crystal; space group; system; functional; remark; result
Heusler LiAg2In; No. 225; neutral In-site vacancy, 32 atoms per supercell; r²SCAN; -; near-Fermi-level density of states (DOS, window half-width ≈ 0.4 eV) 0.277 states/eV per atom
VZn3; No. 221; -; GGA-PBE; -; near-Fermi-level density of states (DOS, window half-width ≈ 0.4 eV) 0.546 states/eV per atom
copper aluminum ditelluride (CuAlTe2); No. 166; neutral Al antisite on the Te site, 28 atoms per supercell; MS2; -; near-Fermi-level density of states (DOS, window half-width ≈ 0.4 eV) 0.308 states/eV per atom
WMoGe2Si2; No. 38; neutral W antisite on the Mo site, 36 atoms per supercell; GGA-PBEsol; -; near-Fermi-level density of states (DOS, window half-width ≈ 0.4 eV) 0.186 states/eV per atom
Zr3CN2; No. 164; neutral N interstitial, 24 atoms per supercell; GGA-PBEsol; -; near-Fermi-level density of states (DOS, window half-width ≈ 0.4 eV) 0.251 states/eV per atom
alpha-MgPd3; No. 139; -; GGA-PBEsol; doubtful; near-Fermi-level density of states (DOS, window half-width ≈ 0.4 eV) 0.712 states/eV per atom
Au8Pd4In3Bi; No. 139; -; GGA-PBEsol; -; "near-Fermi-level density of states (DOS, window half-width ≈ 0.4 eV) 0.388 states/eV per atom; formation energy referenced to the P4/mmm phases of Au2PdIn and Au2PdBi 9.600 meV/atom"
CSi3; No. 156; -; r²SCAN; -; near-Fermi-level density of states (DOS, window half-width ≈ 0.4 eV) 0.172 states/eV per atom